- CaMgP2TeSe5 (P1): DFT-LDA (remark: doubtful: it includes the strain energy of another functional's geometry) ΔE_mix vs. R3 CaMgP2Se6 and R3 CaMgP2Te6 6.928 meV/atom
- Y2CF2 (P-3m1): r2SCAN meta-GGA formation energy -2.74 eV/atom